Calculated properties

crystal & symmetry & system & functional & result \\
\hline
GaAlAs2 & P3m1 & at 2 GPa & GGA-PBE & hole mass (harmonic mean over directions) 0.168 m_e \\
Cl4I2Li3Na3 & No. 10 & +3% biaxial strain parallel to (100) & GGA-PBEsol & volume 23.3 Å³ per atom \\
AlC3V4 MAX phase & - & - & GGA-PBEsol & density of states within about 0.4 eV of the Fermi level 0.415 states/eV per atom \\
O4TaV & No. 115 & at the lattice parameters of LuTaO4 & optB86b-vdW+U & net magnetic moment 0.33 μB per atom \\